formula & symmetry & method & result \\
\hline
Y$_5$Si$_4$ & P2$_1$/c, #14 & r2SCAN & bulk over shear modulus 1.72; longitudinal sound speed 5.55 km/s; transverse sound speed 3.17 km/s; mean sound speed 3.53 km/s; Debye temperature 367 K; minimum lattice thermal conductivity 0.81 W/(m K) \\
LiAgCaBr4 & Imma & r2SCAN+rVV10 & distance to the next valence band 0.02 eV \\
ordered Ba$_{0.5}$Ca$_{0.5}$RuGe & P4mm, #99 & r2SCAN & formation energy -0.54 eV per atom \\
La$_3$GaTe$_6$ & Cmc2$_1$, #36 & r2SCAN+rVV10 & mean Bader charge (La) 1.73 e; mean Bader charge (Ga) 0.72 e; mean Bader charge (Te) -0.99 e \\